Calculated properties

- Ga₃AuO₆ (space group P2₁/c, no. 14): DFT (r2SCAN) cell volume per atom 10.9 A^3/atom
- IrSc₂Ni₃Ba₆O₁₈ (space group R3̄m, no. 166): r2SCAN+U cell volume per atom 13.2 A^3/atom
- K3Rh2 (space group P4/nmm): DFT (r2SCAN) cell volume per atom 42.9 A^3/atom
- Ga2TaO3 (space group P2): DFT (r2SCAN) cell volume per atom 13.8 A^3/atom
- TeSO (space group P1): r2SCAN+rVV10 cell volume per atom 22.4 A^3/atom
- MgBi₂PbO₈ (space group Imm2, no. 44): DFT (r2SCAN) cell volume per atom 13.1 A^3/atom
- IrNiMn₄ (space group P4/mmm, no. 123): DFT (r2SCAN) cell volume per atom 13.5 A^3/atom
- Cr2Mn4GeSiC2 (space group I-42m): DFT (r2SCAN) cell volume per atom 11.5 A^3/atom
- Mo2SiO7 (space group P2): r2SCAN+rVV10 cell volume per atom 12.1 A^3/atom
- WRuO₄N (space group C2/m, no. 12): r2SCAN+rVV10 cell volume per atom 11.9 A^3/atom
- FeGe₂ (space group P4/mmm, no. 123): DFT (PBEsol) cell volume per atom 14.1 A^3/atom
- SnCu₂PS₄F (space group P2₁/c, no. 14): r2SCAN+rVV10 cell volume per atom 18.8 A^3/atom